Computed values

DFT (r2SCAN) predicts that Fe4Ge2Tm (space group #136) has a shear elastic modulus of 29 GPa and a Young's modulus of 81 GPa. DFT (r2SCAN) gives F5Na2Ti (space group #14) a shear elastic modulus of 20 GPa and a Young's modulus of 52 GPa.